First-principles data

1. oxygen-vacancy–fluorine complex near the interface of Al2O3-capped GaN(0001), Ga-face (0001) GaN/a-Al2O3 interface 1, 1.1 Å into the Al2O3: TASK (remark: one site in one model; includes a wider rearrangement of the stack; its depth differs with its charge; the same calculation in HSE06 missed its lab check) transition level above valence band of GaN (+1/-1) 2.80 eV